Simulation summary

## clean (0001)-oriented α-Al2O3 slab, reaction AlCl3(CH3CN)* + 3 H* (on O) → Al vacancy holding 3 H + AlCl3(CH3CN)(g) at a top Al atom (originally bonded to 3 O), in-plane supercell area: 1.37 nm2
rev-vdW-DF2//r2SCAN+rVV10 results
remark: not checked against measurements; a state may be metastable
energy cost of releasing the etch product from the surface into the gas phase: 2.63 eV

## fluorinated monoclinic ZrO2(-111), with 18.0 F per nm², reaction Zr(acnac)* + 3 F* → Zr vacancy + ZrF3(acnac)(g) (acnac = 4-iminopent-2-en-2-olate) at a top Zr atom (originally bonded to 6 F; already out on the surface, 6.4 Å from its lattice site), in a rebuilt form of the surface, 1.33 nm² cell
ωB97M-V//r2SCAN+rVV10 results
remark: not checked against measurements; includes a rearrangement of the surface; the surface has many rebuilt forms, and lower ones may exist; the surface is metastable, as it has a lower form
energy cost of releasing the etch product from the surface into the gas phase: 3.43 eV

## NiCl2(10-14) + 1 NiCl2 unit, reaction Ni(NMe3)2* + 2 Cl* → NiCl2(NMe3)2(g) at the added Ni atom (originally bonded to 4 Cl), in-plane supercell area: 1.44 nm2
RPBE//r2SCAN+rVV10 results
remark: not checked against measurements
energy cost of releasing the etch product from the surface into the gas phase: -0.08 eV

## amorphous ZrF4, reaction Zr(CO)2* + 4 F* → Zr vacancy + ZrF4(CO)2(g) at a top Zr atom (originally bonded to 6 F), 1.39 nm² cell
HSE06-D3(BJ)//r2SCAN+rVV10 results
remark: not checked against measurements; one site of one small amorphous model
energy cost of releasing the etch product from the surface into the gas phase: 2.83 eV

## (10-14) surface of MgCl2, reaction Mg(dmae)2* → Mg vacancy + Mg(dmae)2(g) (dmae = 2-dimethylaminoethoxide) at a top Mg atom (originally bonded to 5 Cl), in-plane supercell area: 1.56 nm2
RPBE//r2SCAN+rVV10 results
remark: not checked against measurements
energy cost of releasing the etch product from the surface into the gas phase: 2.32 eV

## (110) surface of ZnF2, reaction Zn(CH3COO)* + F* → Zn vacancy + ZnF(CH3COO)(g) at a top Zn atom (originally bonded to 5 F), in-plane supercell area: 1.65 nm2
r2SCAN+rVV10 results
remark: not checked against measurements
energy cost of releasing the etch product from the surface into the gas phase: 4.53 eV

## chlorinated monoclinic HfO2(-111), with 9.2 Cl per nm², reaction Hf(OH)* + 3 Cl* → Hf vacancy + HfCl3(OH)(g) at a top Hf atom (originally bonded to 4 O and 3 Cl), 1.31 nm² cell
ωB97M-V//r2SCAN+rVV10 results
remark: not checked against measurements; a state may be metastable; includes the strain of a crowded layer; may include a rearrangement of the surface
energy cost of releasing the etch product from the surface into the gas phase: 3.08 eV